PbMgS2 (R3m) was studied in GLLB-SC (remark: doubtful), where its hole conductivity effective mass (directional harmonic mean) equals 0.834 m_0.